Zr₆PdN (P1̄) by r²SCAN -> interband part of Im ε(ω) at a photon energy of 3 eV 14, interband part of Im ε(ω) at a photon energy of 5 eV 7.8
Mg₆Ag₁₀Ga (P3̄1m) by r²SCAN -> interband part of Im ε(ω) at a photon energy of 0.5 eV 125, interband part of Im ε(ω) at a photon energy of 0.75 eV 54, interband part of Im ε(ω) at a photon energy of 1 eV 27, interband part of Im ε(ω) at a photon energy of 1.25 eV 16, interband part of Im ε(ω) at a photon energy of 1.5 eV 12, interband part of Im ε(ω) at a photon energy of 2 eV 12
CaBe2Ge2-type YIr₂Si₂ by r²SCAN -> interband part of Im ε(ω) at a photon energy of 3 eV 10, interband part of Im ε(ω) at a photon energy of 5 eV 9.1
Pd6AuH3 (P1) by r²SCAN -> interband part of Im ε(ω) at a photon energy of 3 eV 8.9, interband part of Im ε(ω) at a photon energy of 5 eV 4.2